Calculations on rhombohedral PrTlS2 (space group R-3m, No. 166) with r²SCAN+rVV10 (remark: 4f levels left out) yield a calculated bandgap energy of 1.73 eV.
With hybrid DFT (HSE06), we obtain for triclinic ReVCo2Cs4N7 (space group P-1, No. 2) a calculated bandgap energy of 1.65 eV.
Calculations on orthorhombic CdTb2S4 (space group Pnma, No. 62) with hybrid DFT (HSE06) (remark: 4f levels left out) yield a calculated bandgap energy of 3.26 eV.
Calculations on tetragonal ZnTl2Te2 (space group P42/mcm, No. 132) with hybrid DFT (HSE06) yield a calculated bandgap energy of 1.05 eV.
With DFT (r2SCAN), we obtain for tetragonal HgNa4Te2 (space group P4/mmm, No. 123) a calculated bandgap energy of 1.32 eV.
Calculations on defect pyrochlore TaCsTeO6 (space group Imma, No. 74) with hybrid DFT (HSE06) yield a calculated bandgap energy of 4.06 eV.
Calculations on cubic TcIn3Ba4O12 (space group Im-3m, No. 229) with DFT (r2SCAN) yield a calculated bandgap energy of 0.23 eV.
With DD-r²SCANH with spin-orbit coupling, we obtain for tetragonal SnIn2CdP4 (space group I-42m, No. 121) a calculated bandgap energy of 1.40 eV.
With hybrid DFT (HSE06), we obtain for monoclinic BeAgNaGeO4 (space group Pc, No. 7) a calculated bandgap energy of 3.17 eV.
With hybrid DFT (HSE06), we obtain for monoclinic ordered CsSn0.5Ge0.5S2 (space group P21/c, No. 14) a calculated bandgap energy of 3.48 eV.
Calculations on triclinic Al9Mg7Sr2BaCsN16 (space group P1, No. 1) with DFT (r2SCAN) yield a calculated bandgap energy of 2.92 eV.
With hybrid DFT (HSE06), we obtain for triclinic WV7Lu3SiO24 (space group P1, No. 1) a calculated bandgap energy of 2.58 eV.
Calculations on orthorhombic Sn4HgCa23O32 (space group Cmmm, No. 65) with DD-r²SCANH with spin-orbit coupling yield a calculated bandgap energy of 5.21 eV.
Calculations on tetragonal MgK2GeTe4 (space group I-42m, No. 121) with hybrid DFT (HSE06) yield a calculated bandgap energy of 1.34 eV.
With hybrid DFT (HSE06), we obtain for GaAl8N9 (space group P3m1) a calculated bandgap energy of 5.26 eV.
Calculations on tetragonal Th2Ba2LiONF8 (space group I-4m2, No. 119) with DD-RSH-CAM with spin-orbit coupling yield a calculated bandgap energy of 6.46 eV.